crystal, method, remark, shortest bond from adsorbate Ru to surface Ru [Å], shortest bond from adsorbate C to surface Ru [Å], shortest bond from adsorbate O to surface Ru [Å], Ru-O bond length within the adsorbate [Å], longest C-O bond length within the adsorbate [Å], longest Ru-C bond length within the adsorbate [Å]
Ru(10-11) with adsorbed Ru(CO)3, rev-vdW-DF2, a ligand is bound by another atom than usual, 2.60, 2.03, 2.24, 2.33, 1.31, 2.06